[r²SCAN+rVV10] C10H8CaF4O6 (C2/c): average Bader volume per Ca atom = 11.6 Å³, average Bader volume per H atom = 6.1 Å³, average Bader volume per C atom = 8.4 Å³, average Bader volume per O atom = 15.4 Å³, average Bader volume per F atom = 15.6 Å³
[r²SCAN+rVV10] NaW2O2F9 (P2/c): average Bader volume per Na atom = 8.2 Å³, average Bader volume per W atom = 8.8 Å³, average Bader volume per O atom = 16.6 Å³, average Bader volume per F atom = 15.9 Å³
[DFT-r2SCAN] Ca3Ni3Cu (No. 63): average Bader volume per Ca atom = 14.8 Å³, average Bader volume per Ni atom = 22.9 Å³, average Bader volume per Cu atom = 21.1 Å³
[DFT-r2SCAN] Ce2Te7O17Cl2 (P2/c): average Bader volume per Ce atom = 15.3 Å³, average Bader volume per Te atom = 19.2 Å³, average Bader volume per Cl atom = 33.3 Å³, average Bader volume per O atom = 15.2 Å³
[DFT-r2SCAN] Sc6PTe3Se2 (No. 12): average Bader volume per Sc atom = 11.9 Å³, average Bader volume per P atom = 29.0 Å³, average Bader volume per Te atom = 36.9 Å³, average Bader volume per Se atom = 30.2 Å³
[DFT-r2SCAN] Na3AuH4 (No. 31): average Bader volume per Na atom = 10.5 Å³, average Bader volume per Au atom = 35.6 Å³, average Bader volume per H atom = 12.3 Å³
[r²SCAN+U+rVV10] CoIrCl6 (P1): average Bader volume per Co atom = 10.3 Å³, average Bader volume per Ir atom = 13.9 Å³, average Bader volume per Cl atom = 25.6 Å³
[r²SCAN+rVV10] NaCePdSe3 (No. 11): average Bader volume per Na atom = 10.1 Å³, average Bader volume per Ce atom = 19.4 Å³, average Bader volume per Pd atom = 19.5 Å³, average Bader volume per Se atom = 34.1 Å³
[DFT-r2SCAN] PdNb3S6 (R-3): average Bader volume per Pd atom = 15.8 Å³, average Bader volume per Nb atom = 12.4 Å³, average Bader volume per S atom = 22.0 Å³
[DFT-r2SCAN] Gd4B4O11F2 (C2/c): average Bader volume per Gd atom = 13.8 Å³, average Bader volume per B atom = 1.3 Å³, average Bader volume per O atom = 12.0 Å³, average Bader volume per F atom = 12.2 Å³
[DFT-r2SCAN] AcGa(PO4)2 (No. 147): average Bader volume per Ga atom = 6.6 Å³, average Bader volume per Ac atom = 20.9 Å³, average Bader volume per P atom = 2.8 Å³, average Bader volume per O atom = 14.3 Å³
[r²SCAN+U] CaLaMnRuO6 (No. 7): average Bader volume per Ca atom = 11.6 Å³, average Bader volume per La atom = 17.3 Å³, average Bader volume per Mn atom = 8.8 Å³, average Bader volume per Ru atom = 9.9 Å³, average Bader volume per O atom = 12.4 Å³
[DFT-r2SCAN] GeP3 (Pmm2): average Bader volume per Ge atom = 15.3 Å³, average Bader volume per P atom = 17.8 Å³
[DFT-r2SCAN] PbFCl-type EuOCl (P4/nmm): average Bader volume per Eu atom = 15.7 Å³, average Bader volume per O atom = 12.2 Å³, average Bader volume per Cl atom = 25.5 Å³
[r²SCAN+U] CrP2O7 (P21/c): average Bader volume per Cr atom = 6.6 Å³, average Bader volume per P atom = 2.8 Å³, average Bader volume per O atom = 15.0 Å³
[r²SCAN+rVV10] Hg2SnCl6 (No. 15): average Bader volume per Hg atom = 23.7 Å³, average Bader volume per Sn atom = 26.3 Å³, average Bader volume per Cl atom = 30.6 Å³